DFT results

When O1 Sn1 Sr1 Te1 (Pbcm) is calculated with r²SCAN+rVV10, the computed Eg is 1.4 eV.
When Cs1 F6 P1 (R-3) is calculated with DFT-HSE06, the computed Eg is 10.0 eV.
When Cr3Ti2O12 (Pbcn) is calculated with r²SCAN+U, the computed Eg is 0.9 eV.
We ran DFT-HSE06 on C14H15N3 (P-1) and found that its computed Eg is 1.9 eV.
When Li6 O6 Os1 (R-3) is calculated with DFT-HSE06, the computed Eg is 1.4 eV.
When YCmCl6 (C2) is calculated with DFT-HSE06, the computed Eg is 5.6 eV.
We ran DFT-HSE06 on Cs2NaPuCl6 (I4/m) and found that its computed Eg is 3.7 eV.
We ran DFT-r2SCAN on K3 Np2 S6 Ti1 (C2/m) and found that its computed Eg is 0.2 eV.
When Fe8 Ge1 Zr3 (R3m) is calculated with DFT-r2SCAN, the computed Eg is 0.0 eV.
When Ag1 Fe3 N1 (Pm-3m) is calculated with DFT-HSE06, the computed Eg is 0.0 eV.
When O8 P2 Pt1 Rb1 (P-3) is calculated with DFT-HSE06, the computed Eg is 0.1 eV.
We ran DFT-r2SCAN on Ga1 Mg1 Sc1 Sn1 (Pmmm) and found that its computed Eg is 0.0 eV.
When Al1 Ge2 Sc1 (P4/mmm) is calculated with DFT-r2SCAN, the computed Eg is 0.0 eV.
When Ag1 Ge3 Pt4 Y2 (P-4m2) is calculated with DFT-r2SCAN, the computed Eg is 0.0 eV.
When Cs3KCo2Cl8 (P-3m1) is calculated with DFT-HSE06, the computed Eg is 4.6 eV.
We ran DFT-HSE06 on Cu1 Lu1 S2 Se1 Sr1 (Cmcm) and found that its computed Eg is 2.1 eV.